| formula | case | theory | remark | result |
|---|---|---|---|---|
| M-phase (P21/c) Hf$_{0.5}$Zr$_{0.5}$O$_{2}$ (-111) film with 5 layers of metal ions and vacuum on both sides | Hf/Zr alternating plane by plane, 2×1 in-plane cell, unpassivated | one-shot HSE06 on r2SCAN+rVV10 orbitals and geometries | not checked against measurements | surface energy γ (mean of both faces) 1.1 J/m^2; excess energy over the monoclinic bulk crystal (space group P21/c) 297.3 meV per cation |
| a-Ga-Zn-O (cation ratio Ga:Zn = 1:5) | O atom (neighbours Ga at 1.81 Å (which has 3 O), Zn at 2.00 Å (4 O), Zn at 2.01 Å (4 O), Zn at 2.16 Å (4 O); 2.85 Å from the defect) at an O vacancy (charge +1; the missing O was bonded to 2 Ga and 1 Zn; nearest metals Ga at 1.6 Å, Zn at 1.8 Å, Ga at 2.1 Å, Zn at 3.4 Å and Zn at 3.4 Å) | LAK on r2SCAN geometries | not checked against measurements; a learned potential made the glass; this form is never the stable one in HSE06 | one-third of the trace of the ¹⁷O hyperfine tensor -28.6 MHz; ¹⁷O hyperfine principal value (smallest in magnitude) -15.8 MHz; ¹⁷O hyperfine principal value (intermediate in magnitude) -16.1 MHz; ¹⁷O hyperfine coupling A$_{zz}$ (largest-magnitude principal value) -53.8 MHz |
| Cl atom transfer from adsorbed TiCl$_{4}$ to the Si-terminated C54-TiSi$_{2}$(111) surface, leaving TiCl$_{3}$* | - | harmonic transition-state theory on optB88-vdW//rev-vdW-DF2 | the same calculation in rev-vdW-DF2 missed its lab check on barriers | log10(k$_{f}$/s⁻¹) at 200 °C 10.5; log10(k$_{f}$/s⁻¹) at 300 °C 10.9; log10(k$_{f}$/s⁻¹) at 400 °C 11.2; common logarithm of the rate constant of the back reaction in s⁻¹ per site, at 300 °C and unit coverages 9.4; log10 of the reactive sticking probability at 300 °C 0.0 |
| hydroxylated α-cristobalite SiO$_{2}$(101) (single silanols, 4.9 OH/nm²) | surface O atom (bonded to Si, and to In of the adsorbate; 0.4 Å below the adsorbate-free surface's top heavy atom) beside the adsorbed product of the step In-O-H* + HfCl4 → In-O-HfCl3* + HCl (earlier: InMe3 binds at O-H and loses Me as CH4, then H2O replaces the grafted group's Me with OH, releasing CH4 (twice)), areal coverage of 0.61 per square nanometer | HSE06 ΔSCF on r2SCAN+rVV10 geometries | its lab check passed, but had no case like this; the product may have lower forms | O 1s BE (vs. E$_{vac}$ of the adsorbate-free surface, one-point calibration to experiment) 536.56 eV; O 1s BE shift from the substrate signal -1.39 eV |
| h-BN on monolayer WSe2 | N atom (bonded to 3 B at 1.44 Å; 5.1 Å into the h-BN from the interface) in a stack | PBEsol ΔSCF on HSE06+D3(BJ) geometries | atoms' shifts narrowly missed their lab check; one small model of the interface | core-level N 1s binding-energy shift (relative to the mean line inside the h-BN) 0.00 eV; initial-state part of the N 1s shift (relative to the mean line inside the h-BN) 0.00 eV; final-state (screening) part of the N 1s shift (relative to the mean line inside the h-BN) 0.00 eV |
| AlEt3 adsorbed on amorphous Al2O3 with 7.2 F per nm² | undissociated, 0.90 molecules/nm² | r2SCAN+rVV10 | partly dissociated, with a bond stretched by over 18%; one small patch, and a learned potential made the glass; the surface is metastable, as it has a lower form; a bond of the surface opens | q$_{ads}$ (Bader, net) 0.14 e; vacuum-level change caused by the adsorbate -0.83 eV |
| ethylbenzene adlayer on Mo(110) | 1.75 nm² cell, PhEt: ethylbenzene | RPBE//rev-vdW-DF2 | not checked against measurements; at best metastable in rev-vdW-DF2; a forced packing, past saturation | integral adsorption energy per adsorbate at 3.4 nm⁻² (negative if bound) 0.66 eV |
| dissociative electron attachment to gas-phase BiF$_{3}$ yielding BiF$_{2}$⁻ + F | - | CCSD(T)//ωB97X-D3(BJ) | not checked against measurements; a ground state's spin is unsure | minimum energy thermochemically required for the reaction at 0 K 2.72 eV |